{"compound": "Ag2HgGeS4", "space_group": "I-42m", "system": "Sb substitutional on Ge, in the growth limit that most favours this defect", "method": "r2SCAN with HSE06 band edges", "formation energy with Fermi level at valence band top (charge +1) [eV]": -0.21, "formation energy with Fermi level at valence band top (charge 0) [eV]": 0.93, "formation energy with Fermi level at valence band top (charge -1) [eV]": 2.26}